DFT results

When SrPtO3 [P63/mmc] is calculated with WC, the hole effective mass mh* harmonically averaged over directions is 1.715 m_0.
When C10H8N2S [P-1, triclinic] (at a pressure of 4.5 GPa) is calculated with r2SCAN+D3(BJ), the hole effective mass mh* harmonically averaged over directions is 2.564 m_0.
When cesium hexafluorobromate [R-3m, rhombohedral] is calculated with HSE06 (remark: doubtful), the hole effective mass mh* harmonically averaged over directions is 6.485 m_0.
We ran AM05 on Rb2BaPb2Te4 (rubidium barium lead telluride) [C2/m, monoclinic] and found that its hole effective mass mh* harmonically averaged over directions is 0.999 m_0.
When Rb2PbSe2 (rubidium lead selenide) [Ibam, orthorhombic] is calculated with AK13, the hole effective mass mh* harmonically averaged over directions is 4.627 m_0.
When strontium nitride [C2/m, monoclinic] is calculated with PBEsol, the hole effective mass mh* harmonically averaged over directions is 1.395 m_0.
When PbAs2O6 [P-31m, trigonal] (keeping the PbV2O6 lattice) is calculated with PBEsol, the hole effective mass mh* harmonically averaged over directions is 0.635 m_0.
When CaOF [C2/m] (+3.6% biaxial strain in the (001) plane, other dimensions held) is calculated with PBEsol (remark: doubtful), the hole effective mass mh* harmonically averaged over directions is 6.907 m_0.
We ran BEEF-vdW on ordered GaTe0.5Se0.5 [P-3m1, trigonal] and found that its hole effective mass mh* harmonically averaged over directions is 0.323 m_0.
When C28H12F4N4O2S2 [P-1, triclinic] (at a pressure of 3 GPa) is calculated with r2SCAN+D3(BJ) (remark: doubtful: the cell isn't fully relaxed), the hole effective mass mh* harmonically averaged over directions is 0.950 m_0.
When La2GeBr2 [P-3m1, trigonal] (+1.12% shear deformation between [1-100] and [11-20]) is calculated with HLE16 (remark: doubtful), the hole effective mass mh* harmonically averaged over directions is 2.891 m_0.
We ran PBEsol on RbSrCl3 [R-3] (remark: doubtful) and found that its hole effective mass mh* harmonically averaged over directions is 2.023 m_0.
We ran r2SCAN+D4 on C5H5FBrN [P2_1/m, monoclinic] (at a pressure of 6 GPa) and found that its hole effective mass mh* harmonically averaged over directions is 1.683 m_0.
We ran rVV10 on La2CCl2 [P-3m1, trigonal] and found that its hole effective mass mh* harmonically averaged over directions is 2.075 m_0, its Voigt–Reuss–Hill shear modulus is 18.67 GPa, its Young's modulus (Voigt–Reuss–Hill average) is 47.93 GPa, its second-order elastic constant C11 is 91.92 GPa and its second-order elastic constant C12 is 37.54 GPa.
When Mg2Al2Se5 (magnesium aluminum selenide) [P-3m1, trigonal] (at a pressure of 2 GPa) is calculated with PBEsol+D3(BJ), the hole effective mass mh* harmonically averaged over directions is 0.588 m_0.
We ran rev-vdW-DF2 on MoCl6 (molybdenum chloride) [P-31m, trigonal] (at a pressure of 0.5 GPa) (remark: doubtful) and found that its hole effective mass mh* harmonically averaged over directions is 0.686 m_0.
When Sr2ScTaO6 (strontium scandium tantalum oxide) [P4/mmm, tetragonal] is calculated with PBEsol (remark: doubtful), the hole effective mass mh* harmonically averaged over directions is 1.432 m_0.
We ran mTASK on N-niobium pentoxide [C2/m, monoclinic] (+3% (100) biaxial strain) and found that its hole effective mass mh* harmonically averaged over directions is 8.162 m_0.
When C14H12O8S4 [P-1, triclinic] (at a pressure of 3 GPa) is calculated with r2SCAN+D3(BJ), the hole effective mass mh* harmonically averaged over directions is 2.246 m_0.
When Ac2SiI2 [P-3m1, trigonal] is calculated with TASK (remark: doubtful), the hole effective mass mh* harmonically averaged over directions is 0.809 m_0.
We ran r2SCAN+rVV10 on C4H5BrClN3 [P-1, triclinic] (+1.5% (001) biaxial strain) (remark: doubtful) and found that its hole effective mass mh* harmonically averaged over directions is 1.715 m_0.
We ran vdW-DF-C09 on Rb2Ge2Se5 [P2_1/c, monoclinic] (keeping the K2Ge2Se5 lattice) (remark: doubtful) and found that its hole effective mass mh* harmonically averaged over directions is 2.469 m_0.
We ran r2SCAN+D3(BJ) on CIP [Pmmn, orthorhombic] and found that its hole effective mass mh* harmonically averaged over directions is 1.416 m_0.
When CFN [Imm2, orthorhombic] is calculated with LDA (remark: doubtful), the hole effective mass mh* harmonically averaged over directions is 2.986 m_0.